[LAK on r2SCAN geometries] a-InGaZnO4 (cooling rate 3 K/ps), O atom (bonded to 3 Ga; 3.04 Å from the defect) at an O vacancy holding one H (charge +1; as H on metal; the missing O was bonded to 3 In; nearest metals In at 1.9 Å, In at 2.2 Å, In at 2.3 Å, Ga at 2.9 Å and Ga at 3.5 Å) (remark: such values missed their lab check; a learned potential made the glass): quadrupole coupling C_Q of ¹⁷O = 4.98 MHz